Calculated properties

Formula, Case, Theory, Result
polar Pca2₁ phase of ZrO2 with 12.5 cat.% Gd and F on 6.25% of anion sites, "zero pressure, one Zr28Gd4O60F4 SQS", LDA, mean static permittivity (at fixed strain) 23.8; static permittivity along the long axis a (at fixed strain) 20.6; static permittivity along b (at fixed strain) 25.2; static permittivity along the polar axis c (at fixed strain) 25.7
monoclinic (P21/c) Hf0.5Zr0.5O2 with Sc on 6.25% of the cation sites and Ta on 6.25% of the cation sites, "stress-free, one quasi-random Hf14Zr14Sc2Ta2O64 cell", HSE06, mean static permittivity (at fixed strain) 18.5; lowest principal static permittivity (at fixed strain) 15.5; middle principal static permittivity (at fixed strain) 19.2; highest principal static permittivity (at fixed strain) 20.9